Computed values

Q: What does DFT-PBEsol give for rhombohedral vanadium tantalum carbide VTaC2 in R-3m, no. 166 (on the lattice of HfTaC2)?
A: The N(E) within ~0.2 eV of E_F is 0.498 states/eV per atom, the mean Fermi speed is 4.127 10⁵ m/s, the intraband plasma frequency ω_p (isotropic average) is 4.709 eV, the basal-plane Drude plasma energy ħω_p is 5.023 eV, the c-axis Drude plasma frequency is 4.008 eV and the orientation-averaged ρλ product is 10.35 10⁻¹⁶ Ω m².

Task: estimate the DFT-PBEsol result for Mg2HfO4 in C2/m.
Answer: calculated electronic band gap 3.74 eV

Task: estimate the DFT-r2SCAN result for trigonal ordered Mg0.125Zn0.875O in P3m1, no. 156.
Answer: atomic volume 11.8 Å3/atom

Task: estimate the DFT-HSE06 result for cubic sodium lanthanum ruthenium hydride NaLaRuH6 in F-43m, no. 216.
Answer: electron effective mass m* 0.74 m_0